Calculated properties

tetragonal KO₂ (I4/mmm) by optB86b-vdW → spin magnetic moment μ_S on the oxygen atom 0.33 Bohr magnetons